Computed values

* trigonal Cu2GaO4Sc (P-3m1), Cu antisite on the Sc site (Cu_Sc): r²SCAN with HSE06 band edges (remark: further charges may be stable) transition level above valence band (-1/-2) 2.40 eV, transition level below conduction band (-1/-2) 0.12 eV
* orthorhombic AlLi5O4 (Pbca), O self-interstitial (O_i): r²SCAN with HSE06 band edges transition level above valence band (+1/0) 0.82 eV, transition level below conduction band (+1/0) 5.81 eV, transition level above valence band (0/-1) 3.75 eV, transition level below conduction band (0/-1) 2.87 eV, transition level above valence band (-1/-2) 4.09 eV, transition level below conduction band (-1/-2) 2.54 eV
* orthorhombic B2C2Mg (Cmce), B antisite on the C site (B_C), Wyck. 8f, x/a = 0, y/b = 0.08, z/c = 0.77: r²SCAN with HSE06 band edges (remark: further charges may be stable) transition level above valence band (0/-1) 0.74 eV, transition level below conduction band (0/-1) 1.15 eV
* β-BiNbO4, Pb dopant on a Bi site (Pb_Bi), Wyckoff position 2i (0.27, 0.12, 0.63): DD-RSH-CAM transition level above valence band (+1/-1) 1.26 eV, transition level below conduction band (+1/-1) 3.19 eV
* Ruddlesden-Popper O4SnSr2 (I4/mmm), missing Sr atom (V_Sr): r²SCAN with HSE06 band edges transition level above valence band (-1/-2) 1.47 eV, transition level below conduction band (-1/-2) 3.04 eV
* zinkosite (O4SZn), missing O atom (V_O), on the 8d position, fractional coordinates 0.12, 0.07, 0.33: HSE06 (remark: further charges may be stable; By its imaginary polar vibration the perfect crystal would distort at 0 K, and these numbers are for the undistorted form) transition level above valence band (+2/0) 2.19 eV, transition level below conduction band (+2/0) 4.04 eV
* monoclinic ZrO2 (P21/c), Ga on Zr's site next to Mg on Zr's site: HSE06 (remark: the host may rearrange around Ga_Zr–Mg_Zr(0); the host may rearrange around Ga_Zr–Mg_Zr(-1)) transition level above valence band (0/-1) 0.96 eV, transition level below conduction band (0/-1) 4.25 eV
* monoclinic AgBaScSe3 (P21/m), missing Ba atom (V_Ba): r²SCAN+rVV10 with HSE06 band edges transition level above valence band (0/-1) 0.03 eV, transition level below conduction band (0/-1) 1.39 eV, transition level above valence band (-1/-2) 0.11 eV, transition level below conduction band (-1/-2) 1.30 eV
* rhombohedral Li4Nb3O12Ta (R3), Li antisite on the Ta site (Li_Ta): HSE06 (remark: further charges may be stable) transition level above valence band (+1/0) 1.79 eV, transition level below conduction band (+1/0) 3.33 eV, transition level above valence band (0/-4) 2.16 eV, transition level below conduction band (0/-4) 2.95 eV
* trigonal As2CaMg2 (P-3m1), Ca self-interstitial (Ca_i): r²SCAN with HSE06 band edges (remark: further charges may be stable) transition level above valence band (+2/+1) 1.80 eV, transition level below conduction band (+2/+1) 0.11 eV, transition level above valence band (+1/0) 1.88 eV, transition level below conduction band (+1/0) 0.03 eV
* monoclinic LiO2Pr (P21/c), Mg dopant on a Pr site (Mg_Pr): r²SCAN with HSE06 band edges (remark: 4f levels left out) transition level above valence band (0/-1) 0.83 eV, transition level below conduction band (0/-1) 4.13 eV
* rhombohedral Al3Cs2F12Li (R-3m), missing Li atom (V_Li): HSE06 (remark: further charges may be stable) transition level above valence band (0/-1) 1.52 eV, transition level below conduction band (0/-1) 8.10 eV